Calculated properties

Within PBEsol + non-self-consistent spin-orbit coupling on rescaled r²SCAN geometries, a freestanding 0.66 nm (112) film of niobium phosphide (I4_1md, tetragonal) (6 atomic layers, unlike faces with the top one Nb-terminated, with 3.4 O atoms/nm² adsorbed in an ordered layer on the top face, 300 K, current along [11-1]) (remark: not checked against measurements) is found to have a ballistic-limit G/W (chemical potential shift Δμ = -0.2 eV) of 2.00 G₀/nm, a ballistic-limit G/W (chemical potential shift Δμ = -0.1 eV) of 1.99 G₀/nm, a ballistic-limit G/W (chemical potential shift Δμ = +0.1 eV) of 2.16 G₀/nm and a ballistic-limit G/W (chemical potential shift Δμ = +0.2 eV) of 2.45 G₀/nm. The band of the antisymmetric Si-O stretch of O bonded to two Si (2 modes per cell) at the reacting site after the step O-H* + SiPh(OMe)3 → O-SiPh(OMe)2* + MeOH on α-cristobalite SiO2(101) surface with 4.9 single silanol groups per nm² (1.6 nm² cell) was studied in GGA-PBEsol (remark: such values missed their lab check in r2SCAN+rVV10; another conformer than in r2SCAN+rVV10; the product may have lower forms), where its intensity-weighted band center in the harmonic approximation equals 1130 cm-1.